{"formula": "Na4WO5", "sg": "P-1, No. 2", "xc": "DFT (r2SCAN)", "formation energy per atom [eV/atom]": -2.18}